First-principles data

Crystal; Space group; System; Theory; Remark; Result
orthorhombic ordered Sn0.5Ge0.5O2; Cmmm; neutral Ge on the Sn site, 24-atom cell; DFT-HSE06; -; "calculated widest gap near the Fermi level 2.500 eV; calculated gap between filled and empty levels 2.500 eV"
tetragonal Mg2 Zn1(101); I4/mmm; 15.5 Å film; DFT-PBE; -; "mean distance to the nearest neighbour 2.854 Å; distance between the film's outermost nuclei 14.30 Å; shortest distance between two atoms 2.827 Å"
monoclinic Al2 Co1 Ni1(001); P21; 9.1 Å film; DFT-PBE; doubtful: it includes the strain energy of another functional's geometry; surface energy 2.47 J/m2
trigonal C6 Pb1 Si5; P3m1; neutral Si on the C site (site 2 of 6), 36-atom cell; HSEsol; -; "calculated widest gap near the Fermi level 0.854 eV; calculated gap between filled and empty levels 0.854 eV"
α-quartz GeO2(0001); -; 9.4 Å film; HSE06@PBE; -; electron affinity 4.59 eV
Ag2Cd; Immm; (110) surface, 9.8 Å film; DFT-r2SCAN; -; calculated band gap 0.00 eV
rhombohedral Au1 Mg5; R32; -; r2SCAN+rVV10; -; density of states within about 0.4 eV of the Fermi level 0.315 states/eV per atom
Cu2SnS3; Cc; P substituting for S (site 1 of 3), 5.56% P; DFT-r2SCAN; -; "lattice constant a 6.651 Å; lattice constant b 11.49 Å; lattice constant c 6.657 Å; mean distance from the doped site to its 4 nearest neighbours 2.356 Å; change in volume per atom -0.178 %"
Se1 Te1 W1; -; neutral W on the Te site in a sheet, 36-atom cell; DFT-PBEsol; -; "net spin moment of the cell 2 μB; largest spin moment on one atom 0.704 μB"
AgAlTe2; I-42d; Sn substituting for Al, 10% Sn; DFT (LDA); doubtful; "net spin moment of the cell 0.264 μB; largest spin moment on one atom 0.033 μB"
rhombohedral Al10 Mo1 Nb1; R-3; substitutional Si on the Al site (next to 9 Al and 3 Mo), 1 in 40; DFT-PBE; -; density of states within about 0.4 eV of the Fermi level 0.236 states/eV per atom
chalcopyrite CuGaS2; I-42d; (110) surface, 11.3 Å film; DFT-PBE; -; electron affinity 3.94 eV
orthorhombic Ta3N5(001); -; 5.1 Å film; DFT-PBEsol; -; surface energy 2.08 J/m2
AgCoAl; I4mm; (100) surface, 7.2 Å film; DFT-r2SCAN; -; surface energy 2.02 J/m2
EuRu4P12; Im-3; neutral Ru-on-P antisite, 34-atom cell; DFT (LDA); doubtful; "density of states within about 0.4 eV of the Fermi level 0.480 states/eV per atom; spin polarisation near the Fermi level 46.69 %"
rhombohedral ordered Si0.5Ge0.3Sn0.2; R3m; substitutional As on the Ge site (next to 1 Si and 3 Sn), 16.7% As; DFT-PBE; -; "lattice constant a 4.084 Å; lattice constant c 50.52 Å; mean distance from the doped site to its 4 nearest neighbours 2.619 Å; change in volume per atom 0.460 %"